| crystal | space group | system | functional | result | observed |
|---|---|---|---|---|---|
| ClF3Tc | #44 | - | r²SCAN+rVV10 | largest atomic moment 1.64 μB; magnetisation 0.00 T; lead of parallel spins over the best other order -38.6 meV per magnetic atom | - |
| Ti2C (dititanium carbide) | #224 | - | r²SCAN | magnetic moment 0.00 μB/atom | - |
| Ta2Cr3C2 | I4/mmm | - | r²SCAN | largest atomic moment 2.52 μB; magnetisation 0.36 T; size of the spin polarisation at Fermi level 14 % | - |
| titanium gallium boride (Ti4GaB7) | #65 | spin-unpolarized | r²SCAN | volume 9.7 Å³/atom | - |
| V-Mn-Zn compound V5Mn2Zn3 | #6 | - | r²SCAN | largest atomic moment 3.16 μB; magnetisation 0.00 T; size of the spin polarisation at Fermi level 0.00 % | - |
| calcium scandium oxide (CaSc2O3) | #164 | - | HSE06 | theoretical band gap 0.00 eV | - |
| titanium manganese nitride (Ti3Mn3N) | #227 | double counting: fixed, bands: pbesol, kelvin: 600 | PBEsol+DMFT at 600 K with a fixed double counting, paramagnetic | paramagnet's gap by DMFT 0.0 eV; mass enhancement by DMFT 1.90; electronic heat capacity coefficient γ by DMFT, per formula unit 18.6 mJ/(mol K²); paramagnet's largest lasting local moment along one axis by DMFT 1.00 μB; largest instantaneous local moment along one axis by DMFT 2.36 μB | - |
| Co4O10PV | #5 | - | r²SCAN+U | volume 11.3 Å³/atom | - |
| Mn6CuGaN2 | Amm2 | - | r²SCAN | volume 12.1 Å³/atom | - |
| Ti-Zn-Sn compound Ti2Zn3Sn | #109 | - | r²SCAN | volume 16.2 Å³/atom | - |
| In2MoO5 | Pnma | - | r²SCAN+U | volume 12.4 Å³/atom | - |
| AlTi3O6 | Pna21 | - | r²SCAN | volume 10.5 Å³/atom | - |
| AgBiHgSnSr2 | #156 | - | HSE06 with spin-orbit coupling | band gap by HSE06 with spin-orbit coupling 0.00 eV | - |
| bismuth hafnium chloride (BiHfCl7) | #26 | - | rev-vdW-DF2 | formation energy -1.53 eV/atom | - |
| F6RaSi | #216 | - | HSE06 | theoretical band gap 9.64 eV | - |
| potassium manganese telluride (KMnTe2) | #119 | - | r²SCAN | density 4.31 g/cm³; energy above competing phases 127 meV/atom; cohesive energy 2.90 eV/atom; states at Fermi level 0.38 per eV per atom | - |
| lanthanum indium oxide (LaIn3O6) | #19 | - | r²SCAN | magnetic moment 0.00 μB/atom | - |
| Mg4Si2O7(OH)2·H2O(110) | #44 | - | r²SCAN+rVV10 | surface energy 0.81 J/m2 | - |
| iron silicide (Fe5Si3) | #140 | (101) surface plane | PBEsol | surface energy 2.21 J/m2 | - |
| titanium nickel germanide (TiNiGe) | #156 | - | r²SCAN | density 6.82 g/cm³; energy above competing phases 28 meV/atom; cohesive energy 5.13 eV/atom; states at Fermi level 0.08 per eV per atom | TiNiGe (NiTiSi type, Pnma): density 7.11 g/cm³ (293 K, X-ray density, X-ray diffraction) |
| Fe4GaSb | P3m1 | - | r²SCAN+rVV10 | density 8.58 g/cm³; energy above competing phases 201 meV/atom; cohesive energy 4.15 eV/atom; states at Fermi level 0.76 per eV per atom | - |
| AlBO4V(011) | #74 | - | r²SCAN | surface energy 0.79 J/m2 | - |
| Y2Se3 | Immm | no spin | r²SCAN+rVV10 | volume 28.9 Å³/atom | - |
| zinc gallium tin antimonide (ZnGaSnSb3) | #21 | - | r²SCAN+rVV10 | formation energy -0.12 eV/atom | - |
| thallium cadmium telluride (Tl2Cd3Te4) | #72 | (001) surface plane | r²SCAN+rVV10 | surface energy 0.25 J/m2 | - |
| Fe-Co-Al compound FeCoAl2 | #123 | double counting: fixed, bands: r2scan, kelvin: 600 | r²SCAN+DMFT at 600 K with a fixed double counting, paramagnetic | paramagnet's gap by DMFT 0.0 eV; mass enhancement by DMFT 1.46; electronic heat capacity coefficient γ by DMFT, per formula unit 7.8 mJ/(mol K²); paramagnet's largest lasting local moment along one axis by DMFT 0.34 μB; largest instantaneous local moment along one axis by DMFT 1.59 μB | - |
| cobalt niobium fluoride (CoNbF6) | #87 | - | r²SCAN+U | theoretical least direct gap 2.75 eV | - |
| Ag3GaI4 | P1 | - | r²SCAN+rVV10 | volume 32.3 Å³/atom | - |
| nickel beryllium aluminum silicide (Ni12Be5AlSi6) | #143 | (10-11) surface plane, spin-unpolarized | r²SCAN | surface energy 2.28 J/m2 | - |
| tin oxide (Sn3O5) | #14 | - | r²SCAN+rVV10 | theoretical least direct gap 1.07 eV | - |
| barium titanium nitride (BaTi18N18) | #123 | - | r²SCAN | density 5.12 g/cm³; energy above competing phases 67 meV/atom; cohesive energy 6.49 eV/atom; states at Fermi level 0.41 per eV per atom | - |
| NaAlH4 (sodium alanate) | #74 | - | r²SCAN | mean energy to give off all its H2 0.62 eV per molecule; mass that it can give off as H2 7.47 % | - |